Simulation summary

Formula & Space group & Case & Functional & Remark & Result \\
\hline
BN & F-43m & interstitial Si, neutral, 1e20 defects/cm³ & HSE06 (partly with r2SCAN force constants) + T-matrix and Boltzmann transport & the same calculation in r2SCAN missed its lab check; from a small supercell, whose images affect the defect strongly & mean phonon-defect scattering rate from the force-constant change alone (3 THz) 7.3 ns⁻¹; mean phonon-defect scattering rate from the force-constant change alone (4 THz) 44 ns⁻¹; mean phonon-defect scattering rate from the force-constant change alone (6 THz) 430 ns⁻¹; mean phonon-defect scattering rate from the force-constant change alone (8 THz) 130 ns⁻¹; mean phonon-defect scattering rate from the force-constant change alone (12 THz) 150 ns⁻¹; mean phonon-defect scattering rate from the force-constant change alone (16 THz) 190 ns⁻¹ \\
Mo thermal ALD on Mo(110) with MoO$_{2}$Cl$_{2}$ as the precursor and SiH$_{4}$ as the co-reactant & - & doses: 10 Pa for 2 s then 100 Pa for 10 s, with 5 s purges & a mean-field microkinetic model on optB88-vdW//rev-vdW-DF2 (worse than guessing on published processes) & this model missed its lab check; saturation is unsure, as dense layers rebuild the surface; no growth of Mo, with solid Si favoured; that may be false, as this functional puts deposition too far uphill & net Mo growth per cycle (100 °C) 0.00 atoms/nm²; net Mo growth per cycle (200 °C) 0.00 atoms/nm²; net Mo growth per cycle (300 °C) 0.00 atoms/nm²; net Mo growth per cycle (400 °C) 0.00 atoms/nm² \\
AlMe2Cl adsorbed on θ-TaN(0001), with a full layer of NH in the places of the next N & - & coverage 1.12 per nm², intact & r2SCAN+rVV10 & not checked against measurements; an idealized termination; counts from the monomer, though the vapour can be largely dimers & adsorption energy (negative if bound) -1.23 eV \\
aqueous reaction between the OH⁻ anion and SiH$_{3}$-Cl that breaks the Si–Cl bond & - & 3 further explicit waters, etchant at 1 mol/L, direct path with no adduct & ωB97M-V/SMD//B3LYP-D4 & this method missed its lab check; no saddle was found, so a constrained structure stands in for it & electronic energy of the transition state relative to the separated reactants (Si-O forms, Si-Cl breaks and H transfer) -17.1 kJ/mol \\
amorphous oxide with a metal composition of In:Ga:Zn = 4:1:1 & - & O atom (bonded to 3 In; 2.59 Å from the defect) at an O vacancy holding one H (charge -1; as H on metal; the missing O was bonded to 4 In; nearest metals In at 1.8 Å, In at 2.0 Å, In at 2.6 Å, In at 2.8 Å and In at 3.4 Å) & r²SCAN & such values missed their lab check; a learned potential made the glass; it may ionize in a larger cell; metals trap two of the electrons, and in HSE06 such forms are almost never as stable as charge +1 & quadrupole coupling C_Q of ¹⁷O 5.40 MHz; field-gradient asymmetry η 0.24 \\
(110)_bcc//(111)_fcc Ta/Cu interphase boundary & - & listed from the bottom up, matched at 10:14 surface cells, strained by up to 1.6%, each crystal's close-packed rows turned from the last one's by 9° & PBEsol + Landauer transport & the same calculation in r2SCAN missed its lab check; an idealized interface & specific resistance 0.807 fΩ m²; mean electron reflection probability (incident from the lower Ta) 63.2 %; mean electron reflection probability (incident from the upper Cu) 41.7 %; Landauer conductance per area 0.6498 ×10¹⁵ S/m² \\
β-Si3N4(0001) with 6.0 F and 6.0 NH per nm² & - & recoil ejection of SiF from the surface, kick 25° from the outward normal at a random open azimuth to the group SiF as a whole, which has 3 Si-N bonds to the surface and whose Si lies 1.28 Å below the highest atom, 1.50 nm² cell at 0 K, one trajectory after a recoil of 21.89 eV & r2SCAN molecular dynamics & - & kinetic energy of the SiF along the normal (at 69.57 fs) 1.89 eV; kinetic energy of the SiF along the normal (at 92.06 fs) 0.83 eV; kinetic energy of the SiF along the normal (at 125.03 fs) 0.43 eV \\
PEt3 adsorbed on bare Cu(111) & - & coverage 0.67 per nm², intact & vdW-DF2 & the same calculation in r2SCAN+rVV10 missed its lab check & adsorption energy (negative if bound) -1.12 eV \\